Simulation summary

Q: What does HSE06 give for a Ta substitutional on Ca in Ca2RhAl3 in R-3m, no. 166 (sublattice concentration 1/8) (remark: doubtful: it includes the strain energy of another functional's geometry)?
A: The substitution energy is 1.12 eV.

Q: What does HSE06 give for a Rh substitutional on Si in zinc blende SiGe in F-43m, no. 216 (sublattice concentration 1/16) (remark: doubtful: it includes the strain energy of another functional's geometry)?
A: The substitution energy is 0.95 eV.